DFT results

formula; space group; functional; remark; net magnetic moment [μB per atom]
CaC2O4 (calcium ethanedioate); Pmna; r2SCAN+rVV10; -; 0.00
CuSc2Se4; Fd-3m; r2SCAN; -; 0.00
La2Ni2Si; Immm; r2SCAN; -; 0.00
Tm6Fe2Cd; Immm; r2SCAN; 4f moments left out; 0.25